Computed values

## naphthalene (C10H8), under 1 GPa
r2SCAN+D3(BJ) results
mean electron effective mass: 2.89 electron masses